transition-state theory on rev-vdW-DF2//r2SCAN+rVV10 predicts that the reaction F* + H* → HF(g) (recombinative desorption) at the two atoms of one dimer (Ge-F and Ge-H) on otherwise hydrogen-terminated Ge(001) 2x1 surface (lateral cell area of 2.56 nm²) (remark: r2SCAN+rVV10 missed its lab check on barriers) has a log10 of the rate constant of crossing the barrier in s⁻¹ (300 °C) of 0.2, a log10 of the rate constant of crossing the barrier in s⁻¹ (400 °C) of 2.1 and a log10 of the rate constant of crossing the barrier in s⁻¹ (500 °C) of 3.5.
transition-state theory on HSE06-D3(BJ)//r2SCAN+rVV10 predicts that the reaction Ti(NMe2)3* → Ti(NMe2)2* + NMe2* (further dissociation; following Ti(NMe2)4 → Ti(NMe2)3* + NMe2*; the grafted Ti is bonded to three N of the surface) on bare β-Si3N4(0001) (1.50 nm² cell) (remark: not checked against measurements; the saddle may be that of another motion) has a log10 of the rate constant of crossing the barrier in s⁻¹ (from the start of the path, 100 °C) of 4.6, a log10 of the rate constant of crossing the barrier in s⁻¹ (from the start of the path, 200 °C) of 6.4, a log10 of the rate constant of crossing the barrier in s⁻¹ (from the start of the path, 300 °C) of 7.5 and a log10 of the rate constant of crossing the barrier in s⁻¹ (from the start of the path, 400 °C) of 8.4.
transition-state theory on HSE06-D3(BJ)//r2SCAN+rVV10 with a ωB97M-V cluster correction predicts that the reaction O-SiH3* + MeNH2 → O-SiH2(NHMe)* + H2 (co-reactant's ligand exchange; following O-H* + SiH3(NiPr2) → O-SiH3* + HNiPr2; the grafted Si is bonded to one O of the surface) on SiO$_2$(101) (α-cristobalite, 4.9 single silanols/nm²) (lateral cell size 1.63 nm²) (remark: r2SCAN+rVV10 missed its lab check on barriers; a higher saddle may lie on the way) has a log10 of the rate constant of crossing the barrier in s⁻¹ (from the adsorbed state, 300 °C) of -2.2 and a log10 of the rate constant of crossing the barrier in s⁻¹ (from the adsorbed state, 400 °C) of -0.4.
transition-state theory on RPBE//r2SCAN+rVV10 gives the reaction CH3* + H* → CH4(g) (recombinative desorption) at the two atoms of the upper terrace's last dimer (Si-CH3 and Si-H) on otherwise adsorbate-free Si(001)-(2×1) slab containing rebonded SB steps (lateral cell area of 4.73 nm²) (remark: r2SCAN+rVV10 missed its lab check on barriers; the steps were kept buckled, though a level form with spins is lower in some methods) a log10 of the rate constant of crossing the barrier in s⁻¹ (400 °C) of -6.2, a log10 of the rate constant of crossing the barrier in s⁻¹ (600 °C) of -1.7, a log10 of the rate constant of crossing the barrier in s⁻¹ (800 °C) of 1.2 and a log10 of the rate constant of crossing the barrier in s⁻¹ (1000 °C) of 3.1.